First-principles data

A Ga atom (with a share of the trapped electrons; neighbours O at 1.90, 1.91 and 1.97 Å; nearest metal Zn at 2.46 Å; 2.39 Å from the defect) at interstitial H (charge -1; as a hydroxyl; nearest metals Ga at 2.4 Å, Ga at 2.5 Å, Zn at 2.8 Å, Ga at 2.9 Å and Ga at 3.0 Å) in amorphous Ga-Zn oxide (Ga:Zn = 5:1) was studied in r2SCAN ΔSCF (remark: not checked against measurements; a learned potential made the glass; metals trap two of the electrons; includes a lasting rearrangement of the glass; without the cell's charged background, about 0.2 eV higher per unit of positive charge), where its Ga 2p chemical shift in binding energy, referenced to the average of all Ga sites in the defect-free film equals -0.75 eV. FE PbTiO₃ (tetragonal, P4mm, (001) orientation) between the Ni-terminated faces of two NiAl(001) electrodes shorted together (16 cation planes thick, ending in TiO2 below and PbO above, CsCl-type NiAl strained to fit the film, abrupt single-domain model) was studied in RPBE on r2SCAN+rVV10 geometries (remark: not checked against measurements; carriers spilled into the film in r2SCAN+rVV10, so barriers and fields reflect a pinned band edge, not the interface), where its average electron barrier of the two contacts, poled up minus poled down equals 0.42 eV. Ti on Hf's site next to a vacancy of O in HfSiO4 [I41/amd] (in its lowest form at each charge) was studied in DFT-r2SCAN (remark: the supercell may bias an open shell's anisotropy; not checked against measurements), where its gradient of formation energy against tensile biaxial strain, (001) plane, charge +1, p-type limit (E_F at VBM) equals 16 meV/%, its strain sensitivity of the defect formation energy under [100] uniaxial tensile stress, signed minimum over orientations (q = +1, Fermi level at VBM) equals -75 meV/% and its formation energy change per unit tensile strain under [100] uniaxial stress, highest value over orientations, q = +1, E_F at the valence band maximum equals 91 meV/%. The band of the Si-O stretch of OH bonded to Si (the higher in wavenumber of 2 such; one mode per cell) at the reacting site after the step O-H* + O-Hf(OH)3* → (O)2Hf(OH)2* + H2O (earlier: HfCl4 binds at O-H and loses Cl as HCl, then H2O replaces the grafted group's Cl with OH, releasing HCl (three times)) on a-SiO₂ surface at a coverage of 4.1 OH/nm² (1.5 nm² cell) was studied in r2SCAN+rVV10 (remark: one small patch, and a learned potential made the glass; the product may have lower forms), where its ⟨d⟩ of the stretching bonds equals 1.589 Å, its Cartesian IFC between the bonded atoms in the bond direction equals 32.9 eV/Å² and its contribution of the assigned motion to the band equals 57 %. Within PBEsol on HSE06 geometries, the F-F pair (F_O–F_O) in rutile titania [P4₂/mnm] (charge 0, spin 1, about C2 symmetry, nucleus: Ti with 6 O at 1.87 to 2.03 Å, 2.87 Å from the atom with the most spin, mean of 2 alike) (remark: hardly checked against measurements for such a metal; the orbital term is left out, and may be large) is found to have an A_dip(⁴⁷Ti) (A∥ = A_iso + 2A_dip) of -0.80 MHz. Within rev-vdW-DF2, splitting of CH₃OH* into CH₃* and OH* on the (101̄5) face of ruthenium with preadsorbed oxygen at 8.9 × 10¹⁴ cm⁻² (1.35 nm² cell) (remark: this method missed its lab check on clean surfaces' barriers; the search may have missed a lower arrangement of the layer) is found to have an E_TS − E_IS, with the adsorbed reactant as initial state of 1.78 eV, an E_TS relative to the gas-phase reactant of 0.67 eV and a difference in gas-referenced transition-state energy between the covered and clean surfaces (covered − clean) of 0.51 eV. An O atom (bonded to 1 Ga and 3 Zn; to 1 Ga and 2 Zn without the defect; 2.91 Å from the defect) at interstitial H (charge -1; as H on metal; nearest metals Zn at 1.6 Å, Zn at 1.8 Å, Ga at 3.1 Å, Ga at 3.2 Å and Zn at 3.3 Å) in amorphous Ga-Zn oxide (Ga:Zn = 1:1) was studied in DFT-r2SCAN (remark: not checked against measurements; a learned potential made the glass; usually not the lowest form at this charge; without the cell's charged background, about 0.2 eV higher per unit of positive charge; with the core hole its sign may differ), where its initial-state ΔBE(O 1s) vs. the O mean in the defect-free film equals 0.07 eV and its defect-induced initial-state shift in the O 1s binding energy of the same atom equals 0.01 eV. Within r2SCAN+rVV10, TaCl5 adsorbed on hydroxylated β-Ga2O3(010), with 5.8 terminal OH and 5.8 bridging OH per nm² (coverage 0.73 per nm², intact) (remark: not checked against measurements; a bond of the surface opens) is found to have an electronic adsorption energy ΔE_ads, exothermic negative of -2.25 eV. Within HISS, a regular Si-O bond near the interface of nitrided SiO2 on Si0.75Ge0.25(110) strained to Si (0.0 Å into the amorphous SiO2 from interface 1, total charge 0, reaction: among the atoms of Si-O + H2, a step that breaks H-H and forms Si-H and O-H) (remark: one path at one site in one model; not checked against measurements) is found to have an initial-state energy on the reaction path, measured from the bare neutral site and isolated H₂ of 0.48 eV and a FS energy referenced to the separated reactants, neutral site and gas-phase H₂ of 1.69 eV. Hf₀.₅Zr₀.₅O₂:(Sc,F) in the polar Pca2₁ phase, 3.12% cation-site Sc and 1.56% anion-site F (stress-free, one quasi-random Zr16Hf15ScO63F cell, single domain, axis 1 the long one and 3 along the polarization as counted from fluorite) was studied in DFT-r2SCAN (remark: not checked against measurements), where its stiffness tensor element c11 equals 369 GPa, its stiffness tensor element c22 equals 398 GPa, its stiffness tensor element c33 equals 392 GPa, its stiffness tensor element c23 equals 129 GPa, its stiffness tensor element c13 equals 106 GPa and its stiffness tensor element c12 equals 141 GPa. A Ga atom (bonded to 4 O; 3.24 Å from the defect) at an O vacancy holding two H (charge +2; as one H on metal and a hydroxyl; the missing O was bonded to 3 Ga and 1 Zn; nearest metals Ga at 1.8 Å, Ga at 2.0 Å, Ga at 2.4 Å, Zn at 2.7 Å and Ga at 3.5 Å) in amorphous In-Ga-Zn oxide (In:Ga:Zn = 1:4:1) was studied in LAK on r2SCAN geometries (remark: such values missed their lab check; a learned potential made the glass), where its ⁷¹Ga quadrupole coupling constant (C_Q) equals 9.0 MHz. Within r2SCAN + T-matrix and Boltzmann transport, a Fe substitutional on Si in 3C-silicon carbide [F4̄3m] (charge +2, 2 unpaired electrons, no free-carrier scattering, 1e20 defects/cm³) (remark: this method missed its lab check on dopants that give free carriers; leaves out scattering by the defect's spin or reorientation) is found to have a mean phonon-defect scattering rate at 2 THz (mass perturbation only) of 0.070 ns⁻¹, a mean phonon-defect scattering rate at 3 THz (mass perturbation only) of 0.42 ns⁻¹, a mean phonon-defect scattering rate at 4 THz (mass perturbation only) of 1.7 ns⁻¹, a mean phonon-defect scattering rate at 6 THz (mass perturbation only) of 21 ns⁻¹, a mean phonon-defect scattering rate at 8 THz (mass perturbation only) of 100 ns⁻¹ and a mean phonon-defect scattering rate at 12 THz (mass perturbation only) of 41 ns⁻¹.